With hybrid DFT (HSE06), we obtain for an In atom (bonded to 5 O at 2.05 to 2.21 Å; 5.7 Å from the defect's centre; 3.4 Å into the amorphous InGaZnO4 from the interface) at an O vacancy with added H (charge +3; 0.6 Å into the amorphous InGaZnO4 from the interface) in a stack of amorphous SiO2 on amorphous InGaZnO4 (model 2) (remark: one small model of the interface; includes a wider rearrangement of the stack; atoms move off their sites; the passivant doesn't stay bonded at the defect) an IAO partial charge on In in the ground state of 1.24 e.

Calculations on ZnO(10-10)-supported Mn_4 (clean surface, wurtzite phase) (lowest form found, unreacted with the surface) with rev-vdW-DF2 (remark: the same calculation in r2SCAN+rVV10 missed its lab check; rests on an intact structure that is metastable against reacting with the surface) yield an average binding energy per atom of the supported cluster, free-atom reference (positive = bound) of 2.50 eV and an energy to split into supported clusters of 2 and 2 atoms of -0.29 eV.

With r2SCAN+rVV10, we obtain for the band of the N-C stretch of CH3 bonded to N (mixed with the C-C stretch of CH3 bonded to C; the lower in wavenumber of 2 such; one mode per cell) at the reacting site after the step O-H* + Hf(NEtMe)4 → O-Hf(NEtMe)3* + HNEtMe on Ge(100)-(2×1) surface made up of H–Ge–Ge–OH dimers with all OH groups on one side of the row (1.3 nm² cell) (remark: the product may have lower forms) a harm. freq. of 1029 cm⁻¹.

Calculations on a C atom (bonded to 3 H and In; one of 3 alike) of intact adsorbed InMe3 on bare CoSi2(111), ending in a Si-Co-Si trilayer (coverage 0.91 per nm²) with r2SCAN ΔSCF on r2SCAN+rVV10 geometries (remark: its lab check passed, but had no case like this; at best metastable, as a reacted form is lower) yield an EB(C 1s) (EF = 0, calibrated to one experimental line) of 281.83 eV.

With r2SCAN ΔSCF, we obtain for a Ga atom (neighbours O at 1.80, 1.86, 1.86 and 1.98 Å; nearest metal Ga at 2.99 Å; 2.76 Å from the defect) at an O vacancy (charge +2; the missing O was bonded to 2 Ga and 1 Zn; nearest metals Zn at 1.9 Å, Ga at 2.5 Å, Ga at 2.8 Å, Ga at 2.8 Å and Ga at 3.2 Å) in amorphous ternary oxide containing gallium and zinc in a mole ratio of 2 to 1 (remark: not checked against measurements; a learned potential made the glass; without the cell's charged background, about 0.2 eV higher per unit of positive charge) a Ga 2p binding energy relative to the average for gallium in the defect-free film of 0.37 eV.

Calculations on (001) cleavage with Mn replacing Mo atoms at the fracture plane in molybdenum disilicide (I4/mmm, No. 139) (C11b structure, 2.44 Mn per nm² or 1 per 4 primitive cells of the plane, neutral cell, cut between atomic planes 1.33 Å apart, with Si outermost on both sides) with DFT (r2SCAN) yield a decohesion stress at 2.2 Å opening without atomic relaxation of 5.00 GPa.

With r2SCAN+rVV10 on rescaled r2SCAN geometries, we obtain for vacancy-trapped phosphorus in platinum (Fm-3m, No. 225) (P next to 8 Pt) (remark: not checked against measurements; run without spin, though r2SCAN would give the crystal moments) an Eb of interstitial P to the vacancy (no ZPE, Eb > 0 for attraction) of 1.31 eV and a trapping energy of interstitial phosphorus at the vacancy (positive if trapping is favourable, including r2SCAN zero-point energy) of 1.36 eV.

Calculations on an m-Hf0.5Zr0.5O2 (-111) slab in vacuum (P21/c, 6 cation layers) (Hf and Zr in alternate planes, with 2 H2O taken up on each face, doped with 2 N for O and 1 O vacancy per 44 Å² cell, dopants in the middle layers) with one-shot HSE06 on r2SCAN+rVV10 orbitals and geometries (remark: not checked against measurements; sensitive to the arrangement of H; the k-mesh can miss a band edge) yield an ionisation potential at the surface with the higher vacuum level before doping of 7.15 eV, an ionization energy of the face with the lower pre-doping vacuum level of 6.85 eV, an electron affinity at the face with the higher pre-doping vacuum level of 2.66 eV, an EA at the face with the lower vacuum level prior to doping of 2.36 eV and a calculated band gap (counting any surface states) of 4.49 eV.